Computed values

r²SCAN gives Ac1 H6 Rh1 (R-3m) a density of states effective mass for electrons of 1.9 mₑ, an effective density of states in the conduction band at 300 K of 6.4e+19 cm⁻³, a CB1–CB2 separation of 3.02 eV, an effective mass of a hole (m*_h) of 0.69 mₑ, a density-of-states mass m_d* for holes of 1.2 mₑ and a valence band effective density of states N_v at 300 K of 3.4e+19 cm⁻³.
r2SCAN+rVV10 predicts that Ho2 K3 Se6 Y1 (C2/m) has a density of states effective mass for electrons of 1.4 mₑ, an effective density of states in the conduction band at 300 K of 4e+19 cm⁻³, a CB1–CB2 separation of 0.38 eV, an effective mass of a hole (m*_h) of 0.69 mₑ, a density-of-states mass m_d* for holes of 1.4 mₑ and a valence band effective density of states N_v at 300 K of 4e+19 cm⁻³.
r2SCAN+rVV10 gives C9H25NOPbSi2 (P-1) a density of states effective mass for electrons of 11 mₑ, an effective density of states in the conduction band at 300 K of 9.1e+20 cm⁻³, a CB1–CB2 separation of 0.71 eV, an effective mass of a hole (m*_h) of 24 mₑ, a density-of-states mass m_d* for holes of 12 mₑ and a valence band effective density of states N_v at 300 K of 1e+21 cm⁻³.
r2SCAN+rVV10 gives formicaite (calcium diformate) a density of states effective mass for electrons of 6.9 mₑ, an effective density of states in the conduction band at 300 K of 4.6e+20 cm⁻³, a CB1–CB2 separation of 0.00 eV, an effective mass of a hole (m*_h) of 9.2 mₑ, a density-of-states mass m_d* for holes of 11 mₑ and a valence band effective density of states N_v at 300 K of 8.6e+20 cm⁻³.